Computed values

Calculations on orthorhombic Al3GaP2As2 (space group Amm2) (+1.6% uniaxial strain along [100]) with r2SCAN yield a distance from phosphorus to the furthest atom in its first coordination sphere of 2.405 Å and an average transverse strain of -0.383 %.
Calculations on B4PAsSb2 (space group Pmm2) with r2SCAN yield a distance from phosphorus to the furthest atom in its first coordination sphere of 2.057 Å.
Calculations on monoclinic Zr4P2Se3S (space group Pm) (-2.25% uniaxial strain along [100]) with r2SCAN+D3(BJ) yield a distance from phosphorus to the furthest atom in its first coordination sphere of 2.645 Å and an average transverse strain of 0.517 %.
Calculations on orthorhombic In3Al2P3As2 (space group Imm2) (-2% biaxial strain in the (001) plane) with HSE06 yield a distance from phosphorus to the furthest atom in its first coordination sphere of 2.537 Å and an out-of-plane strain normal to (001) of 2.064 %.